La₃Ga₃Al₈ (space group Immm), Zn_Ga center (12-fold site), sublattice concentration 1/9 by SG4 → N(E) within ~0.4 eV of EF 0.345 states/eV per atom
Cu₂CdIn₂Se₅ (space group P1), V_Cu (q = 0) center (site 2 of 2), 30-site supercell by HSE06 hybrid DFT → theoretical largest gap near EF 0.824 eV, theoretical highest occupied to lowest unoccupied eigenvalue gap 0.000 eV
Ag₄BiSb (space group F4̄3m), Ge_Bi center, sublattice concentration 1/4 by DFT (PBEsol) → N(E) within ~0.4 eV of EF 0.374 states/eV per atom
dicobalt silicide (Co₂Si) (space group Pnma), Sn_Co center (site 1 of 2), sublattice concentration 1/16 by HISS → N(E) within ~0.4 eV of EF 0.200 states/eV per atom, spin polarization around the Fermi energy 8.55 %, total spin moment ms of the cell 15.34 μ_B, highest spin moment of any atom 1.568 μ_B
(100) SrRhCoAs₂ surface (space group I4̄m2), film 3.9 angstroms in thickness by HSE12 → theoretical band gap 0.00 eV
Hf₂PtS₃Se₃ (space group Cm), freestanding sheet, number of layers: 1 by r²SCAN+D3(BJ) → IP 5.95 eV
Ag₃In (space group C2/m), V_Ag (q = 0) center (site 1 of 3), 32-site supercell by HSE06 hybrid DFT → N(E) within ~0.4 eV of EF 0.283 states/eV per atom
GaAlSe3 (space group Cmc21), sheet, 1 layer by DFT-LDA → IP 6.30 eV
Nb₄WSe₁₀ (space group Cm), V_Nb (q = 0) center (site 4 of 4), 45-site supercell by SCAN+rVV10 → N(E) within ~0.4 eV of EF 0.574 states/eV per atom
(101̄0) MgAu₂Ga surface (space group P6₃/mmc), film 3.8 angstroms in thickness by r²SCAN+SOC (remark: doubtful: it includes the strain energy of another functional's geometry) → surface energy per unit area 1.30 J m-2
(110) Sr₄Mg₃Ag surface (space group P4/mmm), film 14.3 angstroms in thickness by DFT (PBEsol) → surface energy per unit area 0.56 J m-2
(112̄0) TaV₃Ga₂C₂ surface (space group P3m1), film 4.4 angstroms in thickness by DFT (PBEsol) → WF 4.02 eV
Ti₂Pt₆Cu₃Ag (space group Cm) by HSE06 hybrid DFT → theoretical band gap 0.00 eV
Sr₂Zn₇Al (space group P4̄m2), V_Zn (q = 0) center (site 4 of 5), 30-site supercell by r2SCAN meta-GGA → N(E) within ~0.4 eV of EF 0.460 states/eV per atom
Sc4PdAg3 (space group P4/mmm), neutral Sc vacancy (8-fold site), 32-atom cell, from the pure elements by HSE06 hybrid DFT (remark: doubtful: it includes the strain energy of another functional's geometry) → defect formation enthalpy ΔHf 2.05 eV
(110) B19 WIr surface, film 5.9 angstroms in thickness by HSE06 hybrid DFT → theoretical band gap 0.00 eV
ordered InSe₀.₇₅S₀.₂₅ (space group Pmm2), S_Se (q = 0) center (site 3 of 3), 32-site supercell by r²SCAN+D3(BJ) → mean outward displacement of first-shell atoms from the defect site -0.032 angstrom, largest host-atom relaxation distance 0.036 angstrom
arsenic selenide (As₂Se₃) (space group C2/m), Ga_As center (3-fold site), sublattice concentration 1/12 by HSE06 hybrid DFT (remark: doubtful: it includes the strain energy of another functional's geometry) → substitution energy E_sub -0.88 eV
ordered Sn₀.₁₈₇₅Ge₀.₆₈₇₅Si₀.₁₂₅ (space group P3m1), Sb_Ge center (site 8 of 11), sublattice concentration 1/33 by HSE06 hybrid DFT → theoretical highest occupied to lowest unoccupied eigenvalue gap 0.000 eV
Mg3Sc3Pd2Au (space group P-62m), (10-10) surface, 12.4 Å film by HSE06 hybrid DFT (remark: doubtful: it includes the strain energy of another functional's geometry) → surface energy per unit area 1.22 J m-2
Cs₂RbScF₆, (110)-oriented film, about 13 Å thick, orientation given in the ordered crystal's axes, with bromine in place of the outermost fluorine by HSE06 hybrid DFT → IP 5.53 eV
PtSSe (space group Cm), freestanding sheet, thickness of 2 layers by optB88-vdW (remark: doubtful) → electron affinity χ 4.41 eV
ordered CdSe₀.₆Te₀.₄ (space group Cm), P_Te center (site 1 of 2), sublattice concentration 1/6 by r²SCAN+D4 → substitution energy E_sub 1.55 eV
Sc₁₀Ge₃Te₃ (space group P6̄2m), Zr_Sc center (next to 3 Ge, 10 Sc and 2 Te), sublattice concentration 1/20 by r2SCAN meta-GGA → substitution energy E_sub 0.23 eV